DFT results

With r2SCAN, we obtain for the (110) surface of Ta2N in P42/mnm (remark: perhaps lowered by a distortion) a surface energy of 2.74 J/m2. With r²SCAN+rVV10, we obtain for the (100) facet of cubic SrY2O4 (strontium yttrium oxide) in Fd-3m, no. 227 a surface energy of 1.31 J/m2. Calculations on the (0001) facet of rhombohedral Sr3(BO3)2 (strontium orthoborate) in R-3c, no. 167 with r²SCAN+rVV10 yield a surface energy of 0.74 J/m2. With r2SCAN, we obtain for the (111) facet of cubic V6PdGa in Pm-3, no. 200 a surface energy of 2.40 J/m2.